Simulation summary

We ran EAM (force field) on tetragonal Al3Co4Ta [I4/mmm] and found that its softest optical mode frequency at q = 0 (negative if unstable) is 62.36 1/cm.

We ran PET-OMat-S (machine-learned potential) on tetragonal AuPd4Sc5 [P4/mmm] and found that its softest optical mode frequency at q = 0 (negative if unstable) is 41.31 1/cm.

When orthorhombic Cu6Au5Mn [Immm] is calculated with SevenNet-0 (machine-learned potential), the softest optical mode frequency at q = 0 (negative if unstable) is 57.44 1/cm.

We ran GGA-PBEsol on Ca2RhGeSn [C2/m] and found that its softest optical mode frequency at q = 0 (negative if unstable) is 69.53 1/cm.

When monoclinic Tl3Na2Br5 [C2/m] is calculated with PET-OMat-S (machine-learned potential), the softest optical mode frequency at q = 0 (negative if unstable) is 26.87 1/cm.

We ran EAM (force field) on NiAl5 [P4/mmm] and found that its softest optical mode frequency at q = 0 (negative if unstable) is 107.4 1/cm.

When TiNb2As [I-4] is calculated with GGA-PBEsol, the softest optical mode frequency at q = 0 (negative if unstable) is 54.16 1/cm.

We ran GGA-PBEsol on trigonal Ga2SrSi2 [P-3m1] and found that its softest optical mode frequency at q = 0 (negative if unstable) is 33.02 1/cm.

When Zr2Ti2VN5 [I4mm] is calculated with GGA-PBEsol, the softest optical mode frequency at q = 0 (negative if unstable) is 115.0 1/cm.

We ran PET-OMAD-S+D3(BJ) (machine-learned potential) on triclinic ZrS2I2 [P-1] and found that its softest optical mode frequency at q = 0 (negative if unstable) is 55.55 1/cm.

When orthorhombic PdRu6Nb5 [Immm] is calculated with GGA-PBEsol, the softest optical mode frequency at q = 0 (negative if unstable) is 86.53 1/cm.

We ran PET-OMat-S (machine-learned potential) on rhombohedral Sn4CuNi2 [R-3m] and found that its softest optical mode frequency at q = 0 (negative if unstable) is 69.27 1/cm.

We ran PET-MAD-S 1.6 (machine-learned potential) on KTlAu2Te2 [P-3m1] and found that its softest optical mode frequency at q = 0 (negative if unstable) is 31.92 1/cm.

When hexagonal Al3CuY2 [P6_3/mmc] is calculated with SevenNet-l3i5 (machine-learned potential), the softest optical mode frequency at q = 0 (negative if unstable) is 77.74 1/cm.

When Ni3AuZn2 [P4/mmm] is calculated with PET-OMat-S (machine-learned potential), the softest optical mode frequency at q = 0 (negative if unstable) is 93.77 1/cm.

We ran PET-MAD-S 1.6 (machine-learned potential) on tetragonal Al2Ag5 [I4/mmm] and found that its softest optical mode frequency at q = 0 (negative if unstable) is 55.75 1/cm.